DFT-PBEsol gives HfSi₅Ge₆ [Cm] an average volume per atom of 21 Å³/atom.